At the HSE06 ΔSCF on r²SCAN+rVV10 geometries level, an O atom (in C7H9O2Si; bonded to C and Si; accepting an H bond from O) of the adsorbed product of the step O-SiPh(OMe)2* + H2O → O-SiPh(OH)(OMe)* + MeOH (earlier: SiPh(OMe)3 binds at O-H and loses OMe as MeOH) on α-cristobalite SiO₂(101) surface with 4.9 single silanol groups per nm² (0.61 nm⁻² coverage) (remark: not checked against measurements; the product may have lower forms) shows a core-level O 1s binding-energy shift (relative to O bonded to C and Si in gaseous SiPh(OMe)3) of 0.18 eV.